Calculated properties

GFN1-xTB (tight binding) predicts that ordered Ga0.75Al0.25As0.25P0.5Sb0.25 (#25) has a Hill shear modulus of 31.42 GPa, an E_Hill of 81.09 GPa, a highest phonon frequency at q = 0 for the cell used in the calculation of 360.9 1/cm and a formation energy referenced to the Pmm2 phases of Ga3AlAs3Sb and Ga3AlP3Sb of -9.262 meV per atom.

PET-MAD-S 1.6 (machine-learned potential) gives PtAu3Bi2Sn2 (#156) a Hill shear modulus of 15.49 GPa, an E_Hill of 43.70 GPa and a highest phonon frequency at q = 0 for the cell used in the calculation of 151.6 1/cm.

PBE+D3(BJ) gives SbAlSe3 (P3m1) a Hill shear modulus of 15.47 GPa, an E_Hill of 40.34 GPa, an elastic stiffness constant C11 of 75.67 GPa and an elastic stiffness constant C12 of 27.74 GPa.

GFN1-xTB (tight binding) predicts that Si8GeCSn6 (#38) has a Hill shear modulus of 17.24 GPa, an E_Hill of 48.22 GPa, a highest phonon frequency at q = 0 for the cell used in the calculation of 653.8 1/cm and a formation energy referenced to the Pmm2 phases of Si4GeSn3 and Si4CSn3 of -17.46 meV per atom.